Calculated properties

| crystal | system | method | C_Q(⁷³Ge) [MHz] | integrated spin magnetization in the atom's Voronoi volume [electrons] |
|---|---|---|---|---|
| rutile GeO2 | N–F complex (N_O–F_O), charge +1, spin 1/2, about C2v symmetry, nucleus: Ge with 4 O at 1.81 to 1.89 Å, 1 N at 1.89 Å and 1 F at 2.07 Å, 1.89 Å from the atom with the most spin, mean of 2 alike | PBEsol on HSE06 geometries | 42.9 | -0.006 |